{"compound": "β-Ga2O3", "system": "Fe on the Ga site adjacent to Li on the Ga site, charge 0, spin 5/2, on the Ga site with 4 O at a mean 1.84 Å and the Ga site with 6 O at a mean 2.00 Å, about C1 symmetry", "method": "HSE06", "net spin on all the Fe atoms [electrons]": 3.56, "net spin on all the Ga atoms [electrons]": 0.02, "net spin on all the Li atoms [electrons]": 0.00, "net spin on all the O atoms [electrons]": 1.42}